First-principles data

Cs5Se2I (I4/mcm) by diffusion Monte Carlo on cohesion (with LDA's fixed nodes, against r2SCAN) → correction by diffusion Monte Carlo to the cohesive energy 0.12 eV per atom
wurtzite-derived Mg2SbN3 (Cmc21) by diffusion Monte Carlo on cohesion (with LDA's fixed nodes, against r2SCAN) → correction by diffusion Monte Carlo to the cohesive energy 0.04 eV per atom
rhombohedral Al4C3 (R-3m) by diffusion Monte Carlo on cohesion (with LDA's fixed nodes, against r2SCAN) → correction by diffusion Monte Carlo to the cohesive energy -0.04 eV per atom
MgB2C2 (Pnnm) by diffusion Monte Carlo on cohesion (with LDA's fixed nodes, against r2SCAN) → correction by diffusion Monte Carlo to the cohesive energy -0.15 eV per atom
Cs26B2P6Te7 (P-3) by diffusion Monte Carlo on cohesion (with LDA's fixed nodes, against r2SCAN) → correction by diffusion Monte Carlo to the cohesive energy 0.00 eV per atom
SiBI7 (R3) by diffusion Monte Carlo on cohesion (with LDA's fixed nodes, against r2SCAN) → correction by diffusion Monte Carlo to the cohesive energy 0.06 eV per atom
LiAlB4C4 (C2/m) by diffusion Monte Carlo on cohesion (with LDA's fixed nodes, against r2SCAN) → correction by diffusion Monte Carlo to the cohesive energy -0.07 eV per atom
Al7Te10 (R32) by diffusion Monte Carlo on cohesion (with LDA's fixed nodes, against r2SCAN+rVV10) → correction by diffusion Monte Carlo to the cohesive energy -0.08 eV per atom
Cs4(CN)Br3 (R3m) by diffusion Monte Carlo on cohesion (with LDA's fixed nodes, against r2SCAN) → correction by diffusion Monte Carlo to the cohesive energy 0.08 eV per atom
aluminium antimonate (AlSbO4) (R32) by diffusion Monte Carlo on cohesion (with LDA's fixed nodes, against r2SCAN) → correction by diffusion Monte Carlo to the cohesive energy 0.07 eV per atom
Sb2TeS2O14 (C2/m) by diffusion Monte Carlo on cohesion (with LDA's fixed nodes, against r2SCAN+rVV10) → correction by diffusion Monte Carlo to the cohesive energy -0.17 eV per atom
Na2TeI6 (P312) by diffusion Monte Carlo on cohesion (with LDA's fixed nodes, against r2SCAN+rVV10) → correction by diffusion Monte Carlo to the cohesive energy -0.11 eV per atom
Na2BaMgI6 (P21) by diffusion Monte Carlo on cohesion (with LDA's fixed nodes, against r2SCAN) → correction by diffusion Monte Carlo to the cohesive energy 0.05 eV per atom
B13As3 (P1) by diffusion Monte Carlo on cohesion (with LDA's fixed nodes, against r2SCAN+rVV10) → correction by diffusion Monte Carlo to the cohesive energy -0.21 eV per atom
SiF4 (I-43m) by diffusion Monte Carlo on cohesion (with LDA's fixed nodes, against r2SCAN) → correction by diffusion Monte Carlo to the cohesive energy 0.06 eV per atom
scandium sesquioxide (Sc2O3) (R-3c) by diffusion Monte Carlo on cohesion (with LDA's fixed nodes, against r2SCAN) → correction by diffusion Monte Carlo to the cohesive energy -0.09 eV per atom